compound & space group & system & functional & remark & isotropic hyperfine coupling constant of ¹⁷⁷Hf [MHz] & ¹⁷⁷Hf anisotropic hyperfine parameter b (A∥ = a + 2b) [MHz] \\
\hline
monoclinic HfO$_{2}$ & P2$_{1}$/c & niobium–strontium defect pair (Nb$_{\mathrm{Hf}}$–Sr$_{\mathrm{Hf}}$), charge -2, spin 1/2, about C1 symmetry, nucleus: Hf with 7 O at 2.05 to 2.24 Å, 3.39 Å from the atom with the most spin & HSE06 & hardly checked against measurements for such a metal; the isotropic part lacks core polarization & 15.4 & 0.32 \\